First-principles data

amorphous-phase As2Se3, one Ar atom, at rest in the lowest-energy site of one cell, centered 2.83 Å from the nearest atom of the pristine glass, shortest contact Ar–Se 3.26 Å; r2SCAN+rVV10 (remark: a learned potential made the glass); Bader charge of Ar -0.04 e; largest displacement of an atom of the glass 0.45 Å; strain energy of the glass 0.10 eV